monoclinic hafnium oxide in #14, Zr incorporated on the Hf sublattice complexed with La incorporated on the Hf sublattice, charge +1, spin 1, about C1 symmetry, nucleus: O with 1 Zr at 2.09 Å, 2 Hf at 2.11 to 2.25 Å and 1 O at 2.29 Å, 2.29 Å from the atom with the most spin | PBEsol on HSE06 geometries | isotropic hyperfine interaction with the oxygen-17 nucleus: -14.4 MHz | ¹⁷O anisotropic HFCC A_aniso (A∥ = A_iso + 2A_aniso): -27.6 MHz | C_Q(¹⁷O): -5.39 MHz | Voronoi atomic spin population ρ: 0.360 electrons